Computed values

When tetragonal Y$_{2}$Sb (I4/mmm) is calculated with SevenNet-0 (machine-learned potential) (remark: without LO-TO splitting), the highest zone-center phonon frequency is 147 cm-1.